Calculated properties

* amorphous InGaZnO4 (cooled at 3 K/ps), O atom (bonded to 1 In and 3 Ga; 2.55 Å from the defect) at an O vacancy holding two H (charge 0; as two H on metals; the missing O was bonded to 3 In and 1 Zn; nearest metals Zn at 1.9 Å, In at 2.2 Å, In at 2.2 Å, In at 2.3 Å and Ga at 3.1 Å): HSE06 on r2SCAN geometries (remark: such values missed their lab check; a learned potential made the glass) ¹⁷O quadrupolar coupling constant C_Q 2.56 MHz